Simulation summary

With PET-OMat-S (machine-learned potential), we obtain for tetragonal ordered Ni3Si0.5Ge0.5 [P4/mmm, tetragonal] (uniaxial strain ε = -1% along [100]) a strain energy E_s of 0.645 meV per atom and a uniaxial stress σ (positive in tension) of -1.870 GPa. With r²SCAN, we obtain for monoclinic PdCoNiAuIn6 [Pm, monoclinic] (biaxial ε_∥ = +1.5%, (001) plane) (remark: doubtful) a strain energy E_s of 4.454 meV per atom. With Vashishta (force field), we obtain for 33R-silicon carbide [R3m, rhombohedral] (biaxial ε_∥ = +2.4%, (10-10) plane) a strain energy E_s of 15.69 meV per atom and an average in-plane normal stress (+ tensile, − compressive) of 9.651 GPa. Calculations on tetragonal Pb4SbAsBr2 [I-4m2, tetragonal] (biaxially strained by +4.5% in the (001) plane, cell otherwise fixed) with WC yield a strain energy E_s of 39.84 meV per atom and an average in-plane normal stress (+ tensile, − compressive) of 3.894 GPa. With CHGNet 0.3.0 (machine-learned potential), we obtain for trigonal strontium titanium aluminum oxide (Sr3TiAl2O9) [P-3m1, trigonal] (uniaxial strain ε = +2% along [0001]) a strain energy E_s of 2.634 meV per atom and a uniaxial stress σ (positive in tension) of 3.757 GPa. With r²SCAN, we obtain for KCN5O2 [Cc] (-1.5% biaxial strain in the (001) plane) a strain energy E_s of 0.932 meV per atom and an average in-plane normal stress (+ tensile, − compressive) of -0.454 GPa. With PET-MAD-S 1.6 (machine-learned potential), we obtain for monoclinic Sr-Au-Zn compound Sr2AuZn [P21/m, monoclinic] (biaxial ε_∥ = +0.75%, (001) plane) a strain energy E_s of 0.536 meV per atom and an average in-plane normal stress (+ tensile, − compressive) of 0.378 GPa. Calculations on K3TaSeTe3 [R3m] (-0.5% uniaxial strain along [0001]) with MACE-MPA-0 (machine-learned potential) yield a strain energy E_s of 0.065 meV per atom and a uniaxial stress σ (positive in tension) of -0.109 GPa. Calculations on tetragonal Ti-Fe-Co-Ir compound Ti6Fe2Co3Ir [I4mm, tetragonal] (biaxial ε_∥ = -1.5%, (110) plane) with MACE-MPA-0 (machine-learned potential) yield a strain energy E_s of 3.713 meV per atom and an average in-plane normal stress (+ tensile, − compressive) of -2.880 GPa. Calculations on HfSiO4 [F-43m] (+1.2% uniaxial strain along [110]) with AM05 yield a strain energy E_s of 0.668 meV per atom and a uniaxial stress σ (positive in tension) of 0.775 GPa. Calculations on wurtzite-derived Mg2PN3 (biaxially strained by +2.4% in the (100) plane, cell otherwise fixed) with MACE-MPA-0 (machine-learned potential) yield a strain energy E_s of 12.82 meV per atom and an average in-plane normal stress (+ tensile, − compressive) of 7.428 GPa. Calculations on monoclinic gallium bismuth sulfide (GaBiS) [C2/m, monoclinic] (biaxial ε_∥ = +0.5%, (100) plane) with rev-vdW-DF2 yield a strain energy E_s of 0.138 meV per atom, an average in-plane normal stress (+ tensile, − compressive) of 0.248 GPa and a mean density of states in a window of roughly ±0.2 eV centred on E_F of 0.047 states/eV per atom. With PET-OMAD-S (machine-learned potential), we obtain for monoclinic In3GaAl6As6Sb4 [C2, monoclinic] (uniaxial strain ε = -1% along [100]) a strain energy E_s of 0.385 meV per atom and a uniaxial stress σ (positive in tension) of -0.476 GPa. Calculations on orthorhombic copper zinc silicon selenide (Cu2ZnSiSe4) [Pmn21, orthorhombic] (biaxial ε_∥ = +1%, (010) plane) with r²SCAN yield a strain energy E_s of 1.612 meV per atom and an average in-plane normal stress (+ tensile, − compressive) of 1.254 GPa. With MACE-MPA-0+D3(BJ) (machine-learned potential), we obtain for β-germanium nitride [P63/m, hexagonal] (applied [1-100]–[11-20] shear of +3.6%) a strain energy E_s of 2.367 meV per atom and a shear stress of 1.915 GPa. With PET-OMat-S (machine-learned potential), we obtain for paramontroseite vanadium dioxide (uniaxial strain ε = +1% along [001]) (remark: doubtful: it relaxed to a cell whose proportions differ from the given one's by over 8%) a strain energy E_s of 0.292 meV per atom and a uniaxial stress σ (positive in tension) of 0.787 GPa. With rev-vdW-DF2, we obtain for trigonal ordered WSe1.25Te0.75 [P3m1, trigonal] (biaxial ε_∥ = -1%, (0001) plane) a strain energy E_s of 3.094 meV per atom and an average in-plane normal stress (+ tensile, − compressive) of -2.010 GPa. Calculations on monoclinic SnSi4Ge4C [Cm, monoclinic] (biaxially strained by +2.25% in the (100) plane, cell otherwise fixed) with r2SCAN+SOC yield a strain energy E_s of 12.56 meV per atom and an average in-plane normal stress (+ tensile, − compressive) of 4.278 GPa. Calculations on tetragonal ordered Zr0.75Ti0.25O2 [I-42m, tetragonal] (biaxially strained by +1.6% in the (001) plane, cell otherwise fixed) with PET-MAD-S 1.6 (machine-learned potential) yield a strain energy E_s of 9.671 meV per atom and an average in-plane normal stress (+ tensile, − compressive) of 8.449 GPa. Calculations on cubic hafnium(IV) nitride (biaxially strained by +3% in the (110) plane, cell otherwise fixed) with r²SCAN yield a strain energy E_s of 24.15 meV per atom and an average in-plane normal stress (+ tensile, − compressive) of 10.06 GPa. Calculations on tetragonal barium tungstate (uniaxial strain ∥ [001]: -3.6%, transverse dimensions constant) with r²SCAN yield a strain energy E_s of 6.868 meV per atom and a uniaxial stress σ (positive in tension) of -3.289 GPa. With EAM (force field), we obtain for monoclinic Ag-Cu compound AgCu [P21/m, monoclinic] (uniaxial strain ε = +1.5% along [001]) a strain energy E_s of 0.778 meV per atom and a uniaxial stress σ (positive in tension) of 1.121 GPa. Calculations on orthorhombic Hf-Nb-Pt compound Hf3Nb3Pt2 [Pmm2, orthorhombic] (uniaxial strain ε = -4.5% along [010]) with PET-OMAD-S (machine-learned potential) yield a strain energy E_s of 29.76 meV per atom and a uniaxial stress σ (positive in tension) of -12.14 GPa. With HSE, we obtain for hexagonal dihafnium sulfide (Hf2S) [P63/mmc, hexagonal] (applied [0001]–[11-20] shear of +2.25%) a strain energy E_s of 3.420 meV per atom and a shear stress of 2.511 GPa. With MEAM (force field), we obtain for tetragonal Co-Pt compound Co8Pt [I4/mmm, tetragonal] (uniaxial strain ε = +1% along [110]) a strain energy E_s of 0.610 meV per atom and a uniaxial stress σ (positive in tension) of 1.653 GPa. Calculations on monoclinic iron bismuth fluoride (FeBi2F8) [C2/m, monoclinic] (biaxial ε_∥ = +1.5%, (001) plane) with PET-OMat-S (machine-learned potential) yield a strain energy E_s of 2.346 meV per atom and an average in-plane normal stress (+ tensile, − compressive) of 1.639 GPa. Calculations on PtHgF6 [R-3] (+1.6% uniaxial strain along [0001]) with r²SCAN yield a strain energy E_s of 0.195 meV per atom and a uniaxial stress σ (positive in tension) of 0.420 GPa. Calculations on orthorhombic strontium pyrotantalate (Sr2Ta2O7) [Cmc21, orthorhombic] (uniaxial strain ε = +0.75% along [010]) with r²SCAN yield a strain energy E_s of 0.284 meV per atom and a uniaxial stress σ (positive in tension) of 1.147 GPa. With PET-OMat-S (machine-learned potential), we obtain for LaPtIn4Ga2 [P4/mmm] (-1.5% biaxial strain in the (001) plane) a strain energy E_s of 2.314 meV per atom and an average in-plane normal stress (+ tensile, − compressive) of -1.036 GPa. Calculations on rhombohedral tungsten titanium molybdenum carbide (WTi2Mo2C5) [R3m, rhombohedral] (biaxial ε_∥ = -3.6%, (0001) plane) with PET-OMat-S (machine-learned potential) yield a strain energy E_s of 40.94 meV per atom and an average in-plane normal stress (+ tensile, − compressive) of -18.02 GPa. With PET-OMat-S (machine-learned potential), we obtain for cubic Mo4GaTe4Se4 [F-43m, cubic] (biaxial ε_∥ = +1.5%, (001) plane) a strain energy E_s of 3.680 meV per atom and an average in-plane normal stress (+ tensile, − compressive) of 1.421 GPa. Calculations on monoclinic potassium tantalum niobium oxide (K2TaNbO6) [Cm, monoclinic] (uniaxial strain ε = +1% along [001]) with PET-OMAD-S (machine-learned potential) (remark: doubtful) yield a strain energy E_s of 0.577 meV per atom and a uniaxial stress σ (positive in tension) of 1.192 GPa.